Simulation summary

We ran r2SCAN+rVV10 on the (100) surface of Cs2NaInCl6 [Fm-3m] and found that its surface energy σ is 0.32 J m⁻².
We ran r2SCAN on LiCa3YMg3SeS7 [No. 160] and found that its V/N is 20.6 Å³ per atom.